First-principles data

* Mo1 Re1 S4 (P2_1/m, monoclinic): SCAN calculated electronic band gap 0.00 eV
* Al1 Au5 (P4/mmm, tetragonal): HSE06 hybrid DFT calculated electronic band gap 0.00 eV
* Co4 Pt1 Ti1 (F-43m, cubic), ε_biax = -1.5% in the (111) plane: PBEsol+DMFT calculated electronic band gap 0.00 eV
* WC (Fm-3m): BLYP calculated electronic band gap 0.00 eV [expt.: band gap 0 eV (cubic, a metal, no gap)]
* Pb2ZnS2Se (Cmc21), -1% biaxial strain in the (001) plane: GW (G0W0@r2SCAN) calculated electronic band gap 1.48 eV
* Ag5 Ta1 (C2/m, monoclinic): r2SCAN+rVV10 calculated electronic band gap 0.00 eV
* Mo3W3Si2 (R32), +2% biaxial strain in the (0001) plane, other dimensions held: HSE06 hybrid DFT calculated electronic band gap 0.00 eV
* C8H18N2O4 (C2/m, monoclinic), external pressure of 4.5 GPa: HSE12 calculated electronic band gap 6.95 eV